Q: What does PBEsol give for ScSiO (R-3m)?
A: The compression modulus is 123 GPa.

Q: What does PBEsol give for RuW3Ni2Ag2Al8 (Fmmm)?
A: The compression modulus is 166 GPa.

Q: What does HISS give for β-aluminium titanate?
A: The compression modulus is 216 GPa.

Task: estimate the r2SCAN result for intermetallic Pt4CuAl3 (P2/m).
Answer: compression modulus 206 GPa

Q: What does r2SCAN give for intermetallic Ta3Al (P4/mmm) (keeping the V3Al lattice)?
A: The compression modulus is 411 GPa.

Task: estimate the MACE-MPA-0 (machine-learned potential) result for ordered MgYRh2Sn0.5Si1.5 (C2/m) (P-1 ordering, 46% unlike pairs).
Answer: compression modulus 103 GPa

Task: estimate the EAM (force field) result for intermetallic Ti5Cu3Al2 (P3m1).
Answer: compression modulus 90 GPa

Task: estimate the MACE-MPA-0 (machine-learned potential) result for Sc6MnTeSe (P-62m).
Answer: compression modulus 60 GPa